DFT results

## BeCH4I2 in No. 40, element: Be
the Bethe-Salpeter equation for an X-ray absorption spectrum (on r2SCAN's bands) results
Bethe–Salpeter Be 1s photoabsorption cross section at the lowest-energy peak: 26.4 Mb

## BeC2H6 in No. 72
the Bethe-Salpeter equation for an X-ray absorption spectrum (on r2SCAN's bands) results
Bethe–Salpeter Be 1s photoabsorption cross section at the lowest-energy peak: 10.8 Mb

## BeNF7 in No. 160
the Bethe-Salpeter equation for an X-ray absorption spectrum (on r2SCAN's bands) results
Bethe–Salpeter Be 1s photoabsorption cross section at the lowest-energy peak: 6.300 Mb

## Na2BeH4 in No. 70
the Bethe-Salpeter equation for an X-ray absorption spectrum (on r2SCAN's bands) results
Bethe–Salpeter Be 1s photoabsorption cross section at the lowest-energy peak: 9.200 Mb